Computed values

crystal; space group; system; functional; remark; result
LaOBiSe₂; P4/nmm; in the unit cell of LaOBiS₂; HSE03; -; calculated VBM–CBM gap 0.64 eV
MnZrO3; R3c; -; hybrid DFT (HSE06); -; "calculated direct band gap 4.662 eV; max. atomic spin moment ms 4.533 μB"
VZrCN; P4/mmm; -; DFT (LDA); doubtful; "N(E) within ~0.2 eV of EF 0.623 states/eV per atom; average Fermi velocity 4.366 10⁵ m/s"
In₃Ga₅N₈; Pm; -; DFT (LDA); -; average electron effective mass 0.11 m0
TaNb₃As₂Sb₂; Pmm2; -; SevenNet-l3i5 (machine-learned potential); without LO-TO splitting; top zone-centre optical mode 252 cm-1
NbTaSi₂; Pmmm; -; PET-OMat-S (machine-learned potential); -; lowest zone-center optical phonon frequency (negative if imaginary) -98.47 cm-1
Sr₂ZrSnO₆; I4/m; -2.4% biaxial (100) strain at constant perpendicular cell length; MACE-MPA-0 (machine-learned potential); -; "strain-induced change in total energy 19.41 meV atom⁻¹; half-trace of the in-plane stress tensor (compression negative) -9.819 GPa"
CaCrO₄ (calcium chromate(VI)); I4₁/amd; (001) biaxial strain, ε = +1.5%; DFT (PBE); -; calculated direct band gap 2.272 eV
Hf2SnS3Se3; -; sheet, +3% biaxial strain in its plane; DFT (PBE); -; "directionally averaged hole effective mass (harmonic mean) 0.264 m0; strain-induced change in total energy 17.23 meV atom⁻¹; mean in-plane 2D stress (positive = tensile) 2.171 N/m"
GaAl₄As₄Sb; R3m; -; DFT (PBE); -; calculated direct band gap 0.167 eV
Cd₄HgZnS₆; Cm; under an applied pressure of 1 GPa; HSE06@PBE; -; calculated direct band gap 1.716 eV
α-quartz germanium(IV) oxide; -; [1-100] axis strained uniaxially by +0.75%; DFT (PBEsol); -; strain averaged over the two transverse directions -0.178 %